Simulation summary

Cd5OS4 in I-4m2
functional: LDA
C13: 70.20 GPa
C33: 77.38 GPa
C44: 22.76 GPa
polycrystalline Poisson's ratio ν (Hill average): 0.397
polycrystalline longitudinal sound velocity: 4.314 km/s
transverse acoustic velocity v_T in polycrystalline form: 1.780 km/s

ZrTaNb in I4mm
functional: HSE06
C13: 111.9 GPa
C33: 215.7 GPa
C44: 37.55 GPa
polycrystalline Poisson's ratio ν (Hill average): 0.347
polycrystalline longitudinal sound velocity: 4.394 km/s
transverse acoustic velocity v_T in polycrystalline form: 2.129 km/s

YRbSTe in R3m
functional: HISS
C13: 20.87 GPa
C33: 66.31 GPa
C44: 22.65 GPa
polycrystalline Poisson's ratio ν (Hill average): 0.242
polycrystalline longitudinal sound velocity: 3.985 km/s
transverse acoustic velocity v_T in polycrystalline form: 2.325 km/s

Co2BaSb2 in I4/mmm
functional: r2SCAN
C13: 40.62 GPa
C33: 49.83 GPa
C44: 36.41 GPa
largest on-site spin moment: 1.115 Bohr magnetons
polycrystalline Poisson's ratio ν (Hill average): 0.251
polycrystalline longitudinal sound velocity: 3.679 km/s

ordered Na0.5Li0.5SnCl3 in R3
functional: r2SCAN
C13: 4.77 GPa
C33: 12.97 GPa
C44: 5.21 GPa
polycrystalline Poisson's ratio ν (Hill average): 0.292
polycrystalline longitudinal sound velocity: 2.423 km/s
transverse acoustic velocity v_T in polycrystalline form: 1.312 km/s

AuYP in P-6m2
functional: PBEsol
C13: 64.91 GPa
C33: 142.9 GPa
C44: 60.42 GPa
orientationally averaged unscreened plasma frequency: 4.275 eV
Drude plasma frequency for light polarized in the basal plane: 4.140 eV
unscreened plasma frequency along c: 4.534 eV

Zr2CN in R-3m
functional: PBEsol
C13: 144.3 GPa
C33: 461.0 GPa
C44: 195.0 GPa
polycrystalline Poisson's ratio ν (Hill average): 0.210
polycrystalline longitudinal sound velocity: 8.381 km/s
transverse acoustic velocity v_T in polycrystalline form: 5.077 km/s

Ni4CuRh3 in P4/mmm
functional: PBEsol
C13: 203.8 GPa
C33: 285.4 GPa
C44: 159.3 GPa
largest on-site spin moment: 0.144 Bohr magnetons
polycrystalline Poisson's ratio ν (Hill average): 0.307
polycrystalline longitudinal sound velocity: 5.964 km/s

CsInS2 in R-3m
functional: LDA
C13: 34.76 GPa
C33: 102.7 GPa
C44: 27.31 GPa
polycrystalline Poisson's ratio ν (Hill average): 0.300
polycrystalline longitudinal sound velocity: 4.127 km/s
transverse acoustic velocity v_T in polycrystalline form: 2.204 km/s

CaAgSbO4 in I-4
functional: PBEsol
C13: 41.93 GPa
C33: 36.54 GPa
C44: 5.64 GPa
polycrystalline Poisson's ratio ν (Hill average): 0.454
polycrystalline longitudinal sound velocity: 3.236 km/s
transverse acoustic velocity v_T in polycrystalline form: 0.938 km/s

ordered Sr0.5Ba0.5Br in R-3m
functional: PBEsol
C13: 15.80 GPa
C33: 32.11 GPa
C44: 3.42 GPa
polycrystalline Poisson's ratio ν (Hill average): 0.375
polycrystalline longitudinal sound velocity: 2.557 km/s
transverse acoustic velocity v_T in polycrystalline form: 1.144 km/s

MgGa2SnN4 in I-42m
functional: HSE06
C13: 134.4 GPa
C33: 239.8 GPa
C44: 126.4 GPa
polycrystalline Poisson's ratio ν (Hill average): 0.279
polycrystalline longitudinal sound velocity: 7.076 km/s
transverse acoustic velocity v_T in polycrystalline form: 3.919 km/s

Sr2LaNi in P4mm
functional: PBEsol
C13: 13.19 GPa
C33: 38.13 GPa
C44: 7.98 GPa
orientationally averaged unscreened plasma frequency: 2.639 eV
Drude plasma frequency for light polarized in the basal plane: 2.673 eV
unscreened plasma frequency along c: 2.568 eV

Bi2PbS4 in R-3m
functional: LDA
C13: 32.18 GPa
C33: 59.90 GPa
C44: 37.67 GPa
polycrystalline Poisson's ratio ν (Hill average): 0.243

ordered YW0.5Mo0.5 in P4mm
functional: PBEsol
C13: 38.95 GPa
C33: 112.5 GPa
C44: 29.69 GPa
orientationally averaged unscreened plasma frequency: 4.126 eV
Drude plasma frequency for light polarized in the basal plane: 4.436 eV
unscreened plasma frequency along c: 3.421 eV

AlSc4InN6 in P3m1
functional: PBEsol
C13: 98.92 GPa
C33: 440.0 GPa
C44: 132.3 GPa
polycrystalline Poisson's ratio ν (Hill average): 0.223
polycrystalline longitudinal sound velocity: 8.875 km/s
transverse acoustic velocity v_T in polycrystalline form: 5.297 km/s

AlCuIr2 in P4mm
functional: PBEsol
C13: 222.3 GPa
C33: 274.3 GPa
C44: 173.1 GPa
orientationally averaged unscreened plasma frequency: 5.044 eV
Drude plasma frequency for light polarized in the basal plane: 5.864 eV
unscreened plasma frequency along c: 2.749 eV

ordered CdS0.25Se0.5Te0.25 in P-4m2
functional: PBEsol
C13: 44.88 GPa
C33: 60.46 GPa
C44: 21.40 GPa
polycrystalline Poisson's ratio ν (Hill average): 0.364
polycrystalline longitudinal sound velocity: 3.583 km/s
transverse acoustic velocity v_T in polycrystalline form: 1.659 km/s

aluminum niobate in I41md
functional: HSE12s
C13: 166.2 GPa
C33: 513.9 GPa
C44: 134.0 GPa
polycrystalline Poisson's ratio ν (Hill average): 0.273
polycrystalline longitudinal sound velocity: 9.092 km/s
transverse acoustic velocity v_T in polycrystalline form: 5.080 km/s

ScYSe2 in R3m
functional: PBEsol
C13: 67.51 GPa
C33: 146.2 GPa
C44: 69.68 GPa
orientationally averaged unscreened plasma frequency: 2.008 eV
Drude plasma frequency for light polarized in the basal plane: 2.161 eV
direction-averaged ρλ: 43.80 10⁻¹⁶ Ω m²

ScHBrI in R3m
functional: LDA
C13: 9.20 GPa
C33: 41.69 GPa
C44: 9.25 GPa
polycrystalline Poisson's ratio ν (Hill average): 0.244

PtLa2Se in P4/mmm
functional: PBEsol
C13: 49.82 GPa
C33: 130.7 GPa
C44: 20.48 GPa
polycrystalline Poisson's ratio ν (Hill average): 0.344
polycrystalline longitudinal sound velocity: 3.670 km/s
transverse acoustic velocity v_T in polycrystalline form: 1.789 km/s

Sn3BaO4 in P-62c
functional: PBEsol
C13: 20.76 GPa
C33: 128.5 GPa
C44: 32.18 GPa
polycrystalline Poisson's ratio ν (Hill average): 0.277
polycrystalline longitudinal sound velocity: 3.381 km/s
transverse acoustic velocity v_T in polycrystalline form: 1.877 km/s

IrPbCsH6 in P3m1
functional: PBEsol
C13: 8.57 GPa
C33: 26.98 GPa
C44: 7.46 GPa
polycrystalline Poisson's ratio ν (Hill average): 0.277
polycrystalline longitudinal sound velocity: 2.301 km/s
transverse acoustic velocity v_T in polycrystalline form: 1.279 km/s

Sn2SiS3Se3 in P3m1
functional: HSE06+D3(BJ)
C13: 14.79 GPa
C33: 42.21 GPa
C44: 14.01 GPa
polycrystalline Poisson's ratio ν (Hill average): 0.240

Cd2BeS2Te in I-4m2
functional: PBEsol
C13: 52.44 GPa
C33: 83.87 GPa
C44: 15.08 GPa
polycrystalline Poisson's ratio ν (Hill average): 0.369
polycrystalline longitudinal sound velocity: 4.113 km/s
transverse acoustic velocity v_T in polycrystalline form: 1.873 km/s

Hg2Mg4S3Se3 in P3m1
functional: PBEsol
C13: 37.05 GPa
C33: 80.14 GPa
C44: 13.53 GPa
polycrystalline Poisson's ratio ν (Hill average): 0.366
polycrystalline longitudinal sound velocity: 4.019 km/s
transverse acoustic velocity v_T in polycrystalline form: 1.849 km/s

BaHN in I4mm
functional: optB88-vdW
C13: 24.85 GPa
C33: 102.4 GPa
C44: 10.69 GPa
polycrystalline Poisson's ratio ν (Hill average): 0.305
polycrystalline longitudinal sound velocity: 4.084 km/s
transverse acoustic velocity v_T in polycrystalline form: 2.161 km/s

PtBaF in R-3m
functional: PBEsol
C13: 36.99 GPa
C33: 113.6 GPa
C44: 21.62 GPa
polycrystalline Poisson's ratio ν (Hill average): 0.336
polycrystalline longitudinal sound velocity: 3.683 km/s
transverse acoustic velocity v_T in polycrystalline form: 1.831 km/s

NaCsO in P4/nmm
functional: LDA
remark: doubtful: it relaxed to a cell whose proportions differ from the given one's by over 8%
C13: 25.98 GPa
C33: 28.26 GPa
C44: 14.72 GPa
polycrystalline Poisson's ratio ν (Hill average): 0.287
polycrystalline longitudinal sound velocity: 3.281 km/s
transverse acoustic velocity v_T in polycrystalline form: 1.794 km/s

ZnCs4Sb2 in R-3m
functional: PBEsol
C13: 5.30 GPa
C33: 27.43 GPa
C44: 2.84 GPa
polycrystalline Poisson's ratio ν (Hill average): 0.315
polycrystalline longitudinal sound velocity: 2.104 km/s
transverse acoustic velocity v_T in polycrystalline form: 1.093 km/s

CdPb6S7 in I4/mmm
functional: PBEsol
C13: 17.00 GPa
C33: 132.0 GPa
C44: 13.72 GPa
polycrystalline Poisson's ratio ν (Hill average): 0.289
polycrystalline longitudinal sound velocity: 3.529 km/s
transverse acoustic velocity v_T in polycrystalline form: 1.923 km/s